Task: estimate the ωB97M-V//r2SCAN+rVV10 result for Mo(CO)6 adsorbed on a full inhibitor layer of butyltrihydroxysilane (bound by Si(nBu)(OH)3 + H* → SiC4H11O2* + H2O; 2.8 per nm²) on amorphous SiO2 with 4.1 OH per nm² (1.45 nm² cell) (remark: not checked against measurements; one patch of a glass that a learned potential made; the slab has a lower form).
Answer: molecular adsorption energy (negative if bound) -0.72 eV